PBEsol predicts that RhIrLa (Imma, no. 74) has a density of states within about 0.2 eV of the Fermi level of 0.546 states/eV per atom, a shear modulus (Hill average) of 59.89 GPa, a Young's modulus (Hill average) of 161.2 GPa, a Drude plasma energy (mean over directions) of 2.979 eV, a resistivity times mean free path, ρλ (mean over directions) of 22.91 10⁻¹⁶ Ω m² and a Poisson's ratio (Hill average) of 0.346.